formula	symmetry	method	remark	energy of mixing from Ga5AlN6 and Ga5AlP6 in the Cm structure [meV/atom]
Ga5AlP5N	Cm	PBEsol+D3	doubtful: it includes the strain energy of another functional's geometry	79.95